Calculated properties

RhHfGe2 in #55 was studied in r²SCAN, where its permittivity at 633 nm (ε1) equals 7.8 and its permittivity at 633 nm (ε2) equals 19.
Within r²SCAN, GaPtRuFe in #216 is found to have a permittivity at 633 nm (ε1) of 13 and a permittivity at 633 nm (ε2) of 26.
Within r²SCAN, Au5MgSc4 in #123 is found to have a permittivity at 633 nm (ε1) of -5.8 and a permittivity at 633 nm (ε2) of 9.1.
Ga3AuPt2Mg3 in #189 was studied in r²SCAN, where its permittivity at 633 nm (ε1) equals -19 and its permittivity at 633 nm (ε2) equals 22.
Zn2Ru2La2C in #12 was studied in r²SCAN, where its permittivity at 633 nm (ε1) equals 1.7 and its permittivity at 633 nm (ε2) equals 20.
Ag2CuLa in #15 was studied in r²SCAN, where its permittivity at 633 nm (ε1) equals -1.3 and its permittivity at 633 nm (ε2) equals 16.
Within r²SCAN, Sn2CuPt9 in #123 is found to have a permittivity at 633 nm (ε1) of -6.5 and a permittivity at 633 nm (ε2) of 38.
NiSr3 in #63 was studied in r²SCAN+rVV10, where its permittivity at 633 nm (ε1) equals -8.3 and its permittivity at 633 nm (ε2) equals 12.
Pt3RhY4 in #25 was studied in r²SCAN, where its permittivity at 633 nm (ε1) equals 0.79 and its permittivity at 633 nm (ε2) equals 18.
Cu9Ni2La in #141 was studied in r²SCAN, where its permittivity at 633 nm (ε1) equals -8.5 and its permittivity at 633 nm (ε2) equals 20.
GaNi4Y4 in #12 was studied in r²SCAN, where its permittivity at 633 nm (ε1) equals -3.2 and its permittivity at 633 nm (ε2) equals 19.
Within r²SCAN, Au2Pd7Sr3 in #166 is found to have a permittivity at 633 nm (ε1) of -4.1 and a permittivity at 633 nm (ε2) of 21.
Sn4Na9 in #194 was studied in r²SCAN, where its permittivity at 633 nm (ε1) equals 8.0 and its permittivity at 633 nm (ε2) equals 11.
Ga3Pd5Ba in #63 was studied in r²SCAN, where its permittivity at 633 nm (ε1) equals -6.3 and its permittivity at 633 nm (ε2) equals 16.
Y5CuSe4 in C2/m was studied in r²SCAN, where its permittivity at 633 nm (ε1) equals -2.5 and its permittivity at 633 nm (ε2) equals 7.5.
Within r²SCAN, InPd5P in #123 is found to have a permittivity at 633 nm (ε1) of -5.6 and a permittivity at 633 nm (ε2) of 25.